Calculated properties

compound & symmetry & case & theory & remark & result \\
\hline
Si(100)-(2×1) with every dimer capped by one NH2 and one H, the NH2 groups aligned on one side of the row & - & Si atom (bonded to 2 H and 2 Cl, and to N of the surface) of intact adsorbed SiH2Cl2, adsorbed at an areal density of 0.85/nm² & PBEsol ΔSCF on r2SCAN+rVV10 geometries & not checked against measurements; at best metastable, as a reacted form is lower & EB(Si 2p3/2) − EB(Si 2p3/2, Si bonded to 2 H and 2 Cl in SiH2Cl2 gas) -2.91 eV \\
gaseous CClI2⁺ & - & singlet, cation of: chlorodiiodomethyl radical & ωB97X-D3(BJ) & - & energy of zero-point vibrations 0.181 eV \\
aqueous complexation reaction [Ga(H2O)6]3+ + N2H4 = [Ga(N2H5)(OH)(H2O)4]3+ + H2O & - & ligand, in any protonation state: hydrazine & r2SCAN-D4/SMD//B3LYP-D4 with 12 explicit outer waters & the same calculation in ωB97M-V/SMD missed its lab check; the method's mean absolute error on like measurements is 1.9 log units & log stability constant (log₁₀ K) at 25 °C 0.9 \\
Mo (110), bare & - & reaction [C5H7O2]* + MoOF4 → F* + [C5H7O2]MoOF3* at a full inhibitor layer of acetylacetone (enol) (bound by Hacac → C5H7O2* + ½ H2; 3.3 per nm²), 1.54 nm² supercell & rev-vdW-DF2//r2SCAN+rVV10 & not checked against measurements & reaction energy from the separated reactants to the adsorbed products -0.49 eV \\
reaction chain-C6* → CCCCC* + C* on Si-terminated IrSi(011) (axes b < a < c) & - & chain-C6: a chain of bare carbon atoms & rev-vdW-DF2 & - & C–C separation in the transition state of the bond undergoing scission 2.38 Å; rigid-slab imaginary frequency at the first-order saddle point, given as a positive number 260 cm^-1; q_Bader(ads) at the TS -2.79 e; ZPE correction to Ea,fwd -0.09 eV \\
cubic ZnSe (zinc(II) selenide) & No. 216 & coherent twin boundary on (111), rotation-type twin, compressed by 3% perpendicular to the fault plane, constant-stress enthalpy including the work term & HSE06 on r2SCAN geometries & - & fault-induced potential step ΔV (electron potential energy), crossing towards the cation face 0.011 eV \\
a-SiO2 surface, OH coverage 4.1 nm⁻² & - & reaction O-SiMe(OMe)2* + H2O → O-SiMe(OH)(OMe)* + MeOH (co-reactant's ligand exchange; following O-H* + SiMe(OMe)3 → O-SiMe(OMe)2* + MeOH; the grafted Si is bonded to one O of the surface), 1.45 nm² surface cell & transition-state theory on ωB97M-V//r2SCAN+rVV10 & r2SCAN+rVV10 missed its lab check on barriers; one patch of a glass that a learned potential made & log10 of the reaction rate per free site in s⁻¹ from the gas at 1 Torr and 100 °C -8.6; log10 of the reaction rate per free site in s⁻¹ from the gas at 1 Torr and 200 °C -6.6; log10 of the reaction rate per free site in s⁻¹ from the gas at 1 Torr and 300 °C -5.3; log10 of the reaction rate per free site in s⁻¹ from the gas at 1 Torr and 400 °C -4.4; log10 k (s⁻¹) for barrier crossing from the adsorbed state, 100 °C -3.5; log10 k (s⁻¹) for barrier crossing from the adsorbed state, 200 °C -0.4 \\
cubic yttria & - & Ge_Y defect, charge +1, on the Y site with 6 O at 2.25 to 2.33 Å, atom: O with 1 Ge at 1.82 Å and 3 Y at 2.50 to 2.55 Å, 1.8 Å from the defect & r2SCAN ΔSCF & such values missed their lab check & binding-energy shift of the O 1s photoemission peak from its position in the defect-free material 1.22 eV; initial-state component of the oxygen 1s XPS chemical shift, referenced to the defect-free host 1.26 eV; final-state term of the O 1s CLS (referenced to the defect-free bulk) -0.04 eV \\
2×1-reconstructed clean Si(001) surface at −1.5% biaxial in-plane strain & - & reaction S (adatom) + Si (top layer) → S (top layer) + Si (adatom) (an adatom's exchange into the top layer), 2.29 nm² surface cell & rev-vdW-DF2//r2SCAN+rVV10 & not checked against measurements; a bare dimer is flat rather than buckled in some state & barrier height 1.33 eV; barrier for the reverse reaction 0.67 eV; effective energy barrier (largest climb from any state to any later state on the path) 1.66 eV \\
reaction CHClBr2(g) → CHBr2(g) + Cl(g) & - & - & CCSD(T)//ωB97X-D3(BJ) & not checked against measurements & ΔE_diss(0 K) 3.15 eV \\
F⁻-induced Si–C bond rupture in Si(CH2SiH3)F2-CH2SiH3 (a molecular model of SiC or SiCO) in aqueous media & - & with 3 extra explicit water molecules and 1 M etchant, via an associative route & LC-ωPBE-D3(BJ)/SMD//B3LYP-D4 & this method missed its lab check; B3LYP-D4 and ωB97M-V disagree, so the saddle may be misplaced & overall free-energy barrier ΔG‡ (25 °C, largest climb from the reactants or any earlier minimum) 174.8 kJ/mol; log10(k_Eyring/s⁻¹) per bond at 25 °C with 1 mol/L etchant -17.8 \\
Gd-Ta co-doped m-HfO2 (P21/c), 6.25 cat% Gd and 6.25 cat% Ta & - & zero external stress, random alloy modelled by one Hf28Gd2Ta2O64 SQS & DFT (PBEsol) & not checked against measurements & tr(ε∞)/3 5.00 \\
LaF3 surface with (0001) orientation & - & ligand transfer F* + Hacac → acac* + HF, which hands acac to a top La atom (originally bonded to 9 F), 1.33 nm² surface cell & rev-vdW-DF2//r2SCAN+rVV10 & r2SCAN+rVV10 missed its lab check on barriers; a higher saddle may lie on the way; a lower path may exist; other bonds change too; the product has a lower form & overall activation barrier including product desorption (maximum energy increase from any state to a subsequent one) 1.56 eV \\
monoclinic (P21/c) ZrO2 with Si on 6.25% of the cation sites & - & clamped to the polar phase's (111) plane at +3% biaxial strain, in its own lowest orientation, one quasi-random Zr30Si2O64 cell & r2SCAN+rVV10 & - & cell volume normalized per cation site 34.27 Å3; in-plane film stress, averaged over the two in-plane directions (tensile > 0) 0.9 GPa \\
gaseous FeI⁺ & - & quintet, cation of: iron monoiodide & ωB97X-D3(BJ) & - & Fe–I interatomic distance 2.365 Å \\
baddeleyite-type hafnia & - & Cu_i defect, charge +1, atom: Cu with 4 O at 1.91 to 2.44 Å and 4 Hf at 2.57 to 2.84 Å, part of the defect & PBEsol ΔSCF on r2SCAN geometries & such values missed their lab check, which had only other elements & Cu 2p XPS chemical shift vs. Cu on the Hf site (q = -3) 3.12 eV \\